Within rev-vdW-DF2, Ir(C2H4)2(acac) adsorbed on Ir(211) precovered with 2.2 Si per nm² (1.82 nm² cell, acac: acetylacetonate) (remark: an adsorbed state may be short-lived) is found to have a shortest bond from adsorbate Ir to surface Si of 2.35 Å, a shortest bond from adsorbate Ir to surface Ir of 2.68 Å, a shortest bond from adsorbate C to surface Ir of 2.13 Å, a shortest bond from adsorbate O to surface Ir of 2.06 Å, a longest Ir-C bond length within the adsorbate of 2.16 Å and a longest C-C bond length within the adsorbate of 1.52 Å.
The Si_{Al}-Sc_{Al} complex in wurtzite aluminium nitride (charge 0, spin 1/2, about C1 symmetry, nucleus: Al with 4 N at 1.87 to 1.90 Å, 5.29 Å from the atom with the most spin) was studied in HSE06 hybrid DFT (remark: the isotropic part lacks core polarization), where its principal ²⁷Al hyperfine value (smallest in size) equals 24.6 MHz, its principal ²⁷Al hyperfine value (middle in size) equals 24.6 MHz and its principal ²⁷Al hyperfine value (largest in size) equals 27.2 MHz.